First-principles data

CoTe (cobalt(II) telluride) (P63/mmc, hexagonal), (11-20)-oriented surface, film 3.9 angstroms in thickness
functional: PBE
surface energy γ: 0.24 J/m2

KNa2SbS4 (I-42m), (001) surface, 7.8 Å film
functional: PBE
remark: doubtful: it includes the strain energy of another functional's geometry
surface energy γ: 0.20 J/m2

RhCo (11-20) (R-3m, rhombohedral), film 7.9 angstroms in thickness
functional: AM05
remark: doubtful: it includes the strain energy of another functional's geometry
surface energy γ: 2.77 J/m2

GeSiO4 (100) (Pmn21, orthorhombic), film 6.9 angstroms in thickness
functional: PBEsol
remark: doubtful: it includes the strain energy of another functional's geometry
surface energy γ: 2.41 J/m2

TaN (tantalum nitride) (P-6m2, hexagonal), (11-20)-oriented surface, film 7.3 angstroms in thickness
functional: LDA (VWN)
remark: doubtful: it includes the strain energy of another functional's geometry
surface energy γ: 3.64 J/m2

CaF2-type cobalt disilicide (110), film 5.6 angstroms in thickness
functional: PET-OMAD-S (machine-learned potential)
surface energy γ: 1.95 J/m2

α-zirconium (0001) (P63/mmc, hexagonal), film 7.8 angstroms in thickness
functional: PBEsol
surface energy γ: 1.77 J/m2
observed: Zr (α (hcp), P63/mmc): mean surface energy 1.9 J/m²

GaAlSb2 (R3m), (11-20) surface, 4.3 Å film
functional: PBE+D3(BJ)
remark: doubtful: it includes the strain energy of another functional's geometry
surface energy γ: 0.61 J/m2

Cd2SSe (11-20) (P3m1, trigonal), film 8.6 angstroms in thickness
functional: PBE+D3(BJ)
remark: doubtful: it includes the strain energy of another functional's geometry
surface energy γ: 0.43 J/m2

CoCu2 (001) (I4/mmm, tetragonal), film 11.2 angstroms in thickness
functional: RPBE
remark: doubtful: it includes the strain energy of another functional's geometry
surface energy γ: 1.28 J/m2

Co (Fm-3m), (001) surface, 3.5 Å film
functional: vdW-DF-cx
remark: doubtful: it includes the strain energy of another functional's geometry
surface energy γ: 3.33 J/m2
observed: Co (Fm-3m): mean surface energy 1.95 J/m² (solid-vapour, near melting point)

hexagonal indium nitride (10-10), film 12.4 angstroms in thickness
functional: r²SCAN
surface energy γ: 1.44 J/m2

ZrO2 (zirconia) (P42/nmc, tetragonal), (100)-oriented surface, film 10.8 angstroms in thickness
functional: PET-OMAD-S (machine-learned potential)
surface energy γ: 1.19 J/m2
observed: ZrO2 (tetragonal, P42/nmc): mean surface energy 0.9 J/m² (nanostructure, surface enthalpy, nanocrystalline samples, area from XRD crystallite size, oxide melt solution calorimetry)

ZrSiO4 (I41/amd), (110) surface, 4.7 Å film
functional: RPBE
remark: doubtful: it includes the strain energy of another functional's geometry
surface energy γ: 1.00 J/m2

ZrTa2C3 (P-3m1), (10-10) surface, 11.0 Å film
functional: PBEsol
surface energy γ: 3.96 J/m2

Cu3BrI2 (100) (Imm2, orthorhombic), film 6.3 angstroms in thickness
functional: PET-OMAD-S (machine-learned potential)
surface energy γ: 0.08 J/m2